Calculated properties

With PBE0-D3(BJ), we obtain for gaseous [InEt]2 a shortest In-C distance (centre to ligand) of 2.223 Å, a longest In-C distance (centre to ligand) of 2.727 Å, an intrinsic atomic orbital charge on the central In of 0.20 e, a Bader charge on the central In of 0.41 e and a distance between the two central atoms of 2.970 Å.

Calculations on the etch step HCl(g) → Cl (on 3 Rh) + H (on 3 Rh) (HCl breaking its H-Cl bond) on bare Rh(111) (0.99 nm² cell) with rev-vdW-DF2//r2SCAN+rVV10 (remark: not checked against measurements; its electronic state is in doubt; r2SCAN+rVV10's magnetism here may be an artefact) yield a reaction energy (from the separated reactants to the product) of -1.71 eV.

Calculations on the gas-phase dissociative ionization e⁻ + MoMeF3 → MoMeF2⁺ + F + 2 e⁻ with PBE0-D3(BJ)//ωB97X-D3(BJ) (remark: not checked against measurements) yield a thermochemical threshold energy at 0 K of 13.44 eV.

Calculations on the reaction O-H* + AsH3 → O-AsH2* + H2 on non-crystalline Al2O3 with 7.2 surface OH groups per square nanometer (supercell area 1.11 nm², p_gas = 10 Pa) with transition-state theory on rev-vdW-DF2//r2SCAN+rVV10 (remark: this method missed its lab check on sticking probabilities; a lower path may exist; one patch of a glass that a learned potential made; the slab has a lower form) yield a Arrhenius activation energy of the reaction from the adsorbed state (250 °C) of 1.66 eV, a log10 of the rate constant of the reaction from the adsorbed state in s⁻¹ (250 °C) of -4.9 and a log10 of the reaction probability per collision (250 °C) of -17.7.